According to r²SCAN+rVV10, one Kr atom in amorphous-phase Al<sub>3</sub>O<sub>3</sub>N (at one cell's lowest site, centred 2.48 Å from the nearest atom of the undisturbed glass, closest contact Kr to O 2.75 Å, at rest) (remark: a learned potential made the glass) has a Bader effective charge of krypton of -0.02 e, a maximum displacement magnitude among the glass matrix atoms of 0.34 Å and a glass strain energy of 0.46 eV.
At the r²SCAN level, HfO<sub>2</sub>/Ge(001) interface with a nearby oxygen vacancy (0.4 Å into the amorphous HfO2 from interface 1, the upper (001) face of Ge against HfO2) (remark: one site in one model; one charge is only metastable; a nearby site is lower; a lower state of another sort isn't counted; includes a wider rearrangement of the stack; the carrier is trapped on other atoms nearby; a lower structure may be missing; a broken-symmetry spin state; the same calculation in HSE06 missed its lab check) shows an ε(+2/+1) − E<sub>VBM</sub>, Ge of -0.28 eV.